DFT results

## K₃NiO₃ (P2₁/m, #11)
DFT-r2SCAN results
remark: the magnetic order is undecided
maximum local moment m_max: 1.67 Bohr magnetons
magnetization: 0.25 T
energy advantage of parallel spin alignment over the best alternative arrangement: 1 meV per magnetic atom

## Heusler Rh2ZrSn (Fm-3m)
DFT-r2SCAN results
atomic volume: 17.1 A^3/atom

## SbSI (antimony sulfoiodide) (P2₁/m, #11)
r2SCAN+D4 results
ρ: 4.89 g/cc
measured: SbSI (phase not stated): density = 5.23 g/cm³

## ZrNbMoB₆ (R3̄m, #166)
DFT-PBE results
ρ: 6.64 g/cc
energy above the lowest-energy combination of other phases: 12 meV per atom
atomisation energy per atom: 7.05 eV atom⁻¹
total density of states (TDOS) at EF: 0.25 per eV per atom